DFT (r2SCAN) gives an interstitial H atom (H_i) in molybdenite (MoS2) (space group P6_3/mmc) (2H polytype, at the measured lattice, charge 0, Cs symmetry, local vibrational mode: the 3rd highest of 3, a bend or wag of H across its bond to S) a KE(defect H)/KE(mode) of 0.95 and an angle between the c axis and the displacement of the defect H atom of 88 deg.
DFT (r2SCAN) gives the C-Mg pair (CO–MgZr) in monoclinic O2Zr (charge +2, at a 3-fold site of O, C1 symmetry, local vibrational mode: the 2nd highest of 3, mainly a stretch of O-C) a KE(defect C)/KE(mode) of 0.60, a fraction of the mode's kinetic energy on one O atom 1.34 Å from the defect C atom of 0.34 and a fraction of the mode's kinetic energy on one O atom 1.30 Å from the defect C atom of 0.04.